formula; system; functional; remark; result
(101) face of α-cristobalite (SiO2) bearing 4.9 single silanols (≡Si–OH) per square nanometre; "reaction O-SiHMe2* + NH3 → O-SiMe2(NH2)* + H2 (co-reactant's ligand exchange; following O-H* + SiH2Me2 → O-SiHMe2* + H2; the grafted Si is bonded to one O of the surface), calculated in a cell of 1.63 square nanometers"; r2SCAN+rVV10; this method missed its lab check on barriers; "activation energy from the adsorbed state 1.42 eV; TS energy relative to isolated reactants 0.64 eV; ΔE‡_rev (adsorbed products → TS) 1.65 eV"
Si(100) 2×1 with both atoms of every dimer bearing one Cl; "etch step (*Si)2(*SiCl)SnCl + Cl(g) → Sn-Cl-Si, with the radical bridging the two atoms whose bond has parted (Cl• breaking the Sn-Si back bond, from the Sn side; Sn in place of the reacting Si atom), simulation cell with a 1.18 nm² cross-section parallel to the surface"; RPBE//r2SCAN+rVV10; "r2SCAN+rVV10 missed its lab check on barriers; a barrierless path may exist; its electronic state is in doubt; other bonds change too; semilocal DFT tends to lower or remove radicals' barriers; the saddle may be that of another motion"; "activation energy from the adsorbed state 0.32 eV; energy barrier of the back reaction from an intermediate 1.02 eV; max_(i<j) (Ej − Ei) along the reaction path 0.32 eV"
otherwise clean germanium (001)-(2×1) surface; "reaction SiHCl2* → SiHCl* + Cl* (decomposition of an adsorbed fragment; the group's Cl moves to a surface Ge atom that is three or more bonds from its site, and its Si atom bonds to a surface Ge atom that is two bonds from its site) at the two atoms of one dimer (Ge-SiHCl2 and Ge-H), cell cross-section 2.56 nm² parallel to the surface"; RPBE//r2SCAN+rVV10; "r2SCAN+rVV10 missed its lab check on barriers; a state with two lone dangling bonds may have a lower, spin-polarized form; the reference surface relaxed to a lower form"; "Ea 1.21 eV; reverse barrier 0.49 eV"
β-Si3N4(0001) with 6.0 NH2 and 6.0 NH per nm²; reaction N-H* + Al(OiPr)3 → N-Al(OiPr)2* + iPrOH (first ligand exchange), 1.50 nm² cell; HSE06-D3(BJ)//r2SCAN+rVV10 with a ωB97M-V cluster correction; r2SCAN+rVV10 missed its lab check on barriers; "activation energy from the adsorbed state 1.27 eV; TS energy relative to isolated reactants -1.12 eV; ΔE‡_rev (adsorbed products → TS) 0.54 eV"